Calculated properties

PET-OMat-S (machine-learned potential) run on ZnTe (F-43m), (110) surface, 8.5 Å film finished: surface energy σ = 0.23 J/m^2 [experimental value: surface energy 0.56 J/m² ((110) face, fracture energy, fracture experiments)]
PET-MAD-S 1.6 (machine-learned potential) run on ordered Sc0.75In0.25N(11-20) slab (No. 166), 6.5 Å film finished: surface energy σ = 2.47 J/m^2